{"formula": "Hf₃S₅", "sg": "P1̄, #2", "xc": "r2SCAN+rVV10", "energy relative to the most stable decomposition products [meV/atom]": -5, "density of states at the Fermi level [per eV per atom]": 0.21}